Q: What does r2SCAN ΔSCF give for a Zn atom (neighbours O at 1.92, 1.92 and 2.06 Å; H at 1.72 Å; nearest metal In at 2.80 Å; 1.72 Å from the defect) at an O vacancy with one H 2.2 Å away (charge -1; as H on metal; the missing O was bonded to 2 In and 1 Ga; the metals nearest to the vacant site are In at 1.4 Å, In at 1.9 Å, Ga at 2.9 Å, Zn at 3.0 Å and Ga at 3.1 Å) in InGaZnO4 in a low-density amorphous state at 5.53 g/cm³ (remark: not checked against measurements; a learned potential made the glass; it may ionize in a larger cell; metals trap two of the electrons, and in HSE06 such forms are almost never as stable as charge +1; without the cell's charged background, about 0.2 eV higher per unit of positive charge)?
A: The Zn 2p binding energy relative to the average for zinc in the defect-free film is -0.28 eV.

Q: What does DFT-r2SCAN give for an O atom (bonded to 1 In and 3 Zn; 3.51 Å from the defect) at an O vacancy holding one H (charge +1; as H on metal; the missing O was bonded to 1 In, 1 Ga and 1 Zn; nearest metals Ga at 1.8 Å, Zn at 2.3 Å, In at 2.6 Å, Ga at 3.2 Å and Zn at 3.3 Å) in amorphous In-Ga-Zn-O (In:Ga:Zn = 1:2:1) (remark: not checked against measurements; a learned potential made the glass; without the cell's charged background, about 0.2 eV higher per unit of positive charge; with the core hole its sign may differ)?
A: The initial-state O 1s core-level shift (CLS) from the mean O binding energy in the defect-free film is 0.93 eV and the initial-state O 1s core-level binding energy shift relative to the same atom in the defect-free structure is 0.38 eV.

Task: estimate the rev-vdW-DF2 result for Ti(CH3)Cl2* on N/Ti-terminated TiN(100).
Answer: net QTAIM charge on the adsorbate -0.26 e, work function shift on adsorption at 1 adsorbate per 1.07 nm² 0.47 eV and upper end of the adsorbate's harmonic vibrational spectrum 2977 cm^-1

Q: What does optB88-vdW//rev-vdW-DF2 give for the reaction Rh(acac)(cod)* → Rh(CH3C(O)CHC(CH2)O)(cod)* + H* on Rh(100) (acac: acetylacetonate, cod: 1,5-cyclooctadiene) (remark: the same calculation in rev-vdW-DF2 missed its lab check)?
A: The activation energy from the adsorbed reactant is 0.64 eV and the E_TS relative to the gas-phase reactant is -2.59 eV.

Q: What does LAK on r2SCAN geometries give for a Zn atom (bonded to 3 O; 3.65 Å from the defect) at an O vacancy holding one H (charge -1; as H on metal; the missing O was bonded to 2 In and 2 Zn; nearest metals Zn at 1.8 Å, Zn at 1.9 Å, In at 2.1 Å, In at 2.6 Å and Zn at 3.7 Å) in amorphous In-Ga-Zn oxide (In:Ga:Zn = 3:1:1) (remark: such values missed their lab check; a learned potential made the glass; it may ionize in a larger cell; metals trap two of the electrons, and in HSE06 such forms are almost never as stable as charge +1)?
A: The C_Q(⁶⁷Zn) is 17.9 MHz.

Task: estimate the DFT-HSE06 result for a Si atom (bonded to 3 O at 1.56 to 1.59 Å; 4.1 Å from the defect's centre; 0.6 Å into the amorphous SiO2 from the interface) at an O vacancy with added S (charge +6; 2.8 Å into the amorphous InGaZnO4 from the interface) in a stack of amorphous SiO2 on an amorphous InGaZnO4 substrate (remark: one small model of the interface; includes a wider rearrangement of the stack; an unsure alignment; atoms move off their sites; the passivant doesn't stay bonded at the defect).
Answer: ground-state Si partial charge from intrinsic atomic orbitals 1.80 e

Task: estimate the transition-state theory on r2SCAN+rVV10 result for a single W adatom on Al(111) with Ti in a quarter of its top layer (remark: not checked against measurements; the added element's arrangement is assumed).
Answer: jump rate per path along the easiest diffusion direction at 25 °C 0.018 s⁻¹, jump rate per path along the easiest diffusion direction at 100 °C 14 s⁻¹, jump rate per path along the easiest diffusion direction at 250 °C 28000 s⁻¹ and jump rate per path along the easiest diffusion direction at 400 °C 1.9e+06 s⁻¹

Q: What does ωB97M-V//ωB97X-D3(BJ) give for the gas-phase protolysis NbH3Cp2 + HCOOH → NbH3(HCOO)Cp + CpH?
A: The Eckart-barrier tunneling enhancement factor at the highest saddle point at 100 °C is 2.3, the Eckart-barrier tunneling enhancement factor at the highest saddle point at 200 °C is 1.7, the Eckart-barrier tunneling enhancement factor at the highest saddle point at 300 °C is 1.4 and the Eckart-barrier tunneling enhancement factor at the highest saddle point at 400 °C is 1.3.

Q: What does r2SCAN+rVV10 give for the etch step (*Si)(*SiH)2Si(CH3) + HF(g) → (*Si)(*SiH)SiF(CH3) + *SiH2 (HF breaking the Si-Si chain bond) on Si(110) surface with each topmost Si atom bonded to one H atom (1.25 nm² supercell)?
A: The change in outward dipole moment per cell from the initial surface to the transition state is -0.22 e Å, the charge q on the reacting F at the TS geometry by Hirshfeld partitioning is -0.21 e, the charge q on the reacting H at the TS geometry by Hirshfeld partitioning is 0.01 e and the change in outward dipole moment per cell from the initial surface to the adsorbed products is -0.05 e Å.

Task: estimate the r2SCAN+rVV10//rev-vdW-DF2 result for the reaction Ru(dmbd)(CO)3* → Ru(CH3C(CH)C(CH2)CH3)(CO)3* + H* on Ru(10-15) precovered with 1.2 dmbd per nm² (1.69 nm² cell, dmbd: 2,3-dimethylbutadiene) (remark: the same calculation in rev-vdW-DF2 missed its lab check on clean surfaces' barriers).
Answer: E_TS relative to the gas-phase reactant -4.33 eV

Task: estimate the rev-vdW-DF2//r2SCAN+rVV10 result for the reaction Ru(dmbd)(CO)3 → Ru(dmbd)(CO)2* + CO (neutral ligand's displacement; dmbd = 2,3-dimethylbutadiene) on hydroxylated m-HfO2(-111) with 2.3 terminal and 2.3 bridging OH groups per nm² (surface cell area 1.31 nm²) (remark: not checked against measurements).
Answer: pre-reaction adsorption energy, negative when bound -0.78 eV, energy change on going from the separated reactants to the separated products 0.49 eV, reaction energy from separated reactants to separated products, best site found 0.43 eV, reaction energy ΔE, separated reactants → adsorbed products (before desorption) 0.29 eV and energy required to desorb the gaseous product 0.20 eV

Task: estimate the DD-RSH-CAM result for interstitial Co in HfZrO4 in P-1 (an ordered alloy) (remark: a lower state may be missing; less sure for a partly filled d or f shell; this method missed its lab check).
Answer: (3+/2+) charge transition level above the VBM 1.40 eV, (3+/2+) charge transition level below the CBM 5.13 eV, (2+/+) charge transition level above the VBM 4.37 eV and (2+/+) charge transition level below the CBM 2.15 eV